Computed values

HSE06 run on Al3As7O18 (space group P-43n) finished: theoretical band-gap energy = 5.2 eV
r2SCAN+rVV10 run on dizirconium trioxide (space group Pnma) finished: ΔHf = -3.4 eV per atom
HSE06 run on BiCs2Sb (space group P212121) finished: lattice thermal conductivity along the most conductive direction at 300 K from the Boltzmann transport equation with HSE06 = 0.27 W m-1 K-1
r2SCAN run on Cu2HgS4Ti (space group P-42m), temperature: 300 finished: lattice thermal conductivity κL in the c direction at 300 K from the phonon BTE with the r2SCAN functional = 0.98 W m-1 K-1